First-principles data

| formula | symmetry | system | functional | computed energy band gap [eV] |
|---|---|---|---|---|
| Cd₂Hg₂Te₃S | P1 | uniaxial strain ∥ [001]: -3%, transverse dimensions constant | HSE03 | 0.60 |
| NpIn3 | Pm-3m | - | optPBE-vdW | 0.00 |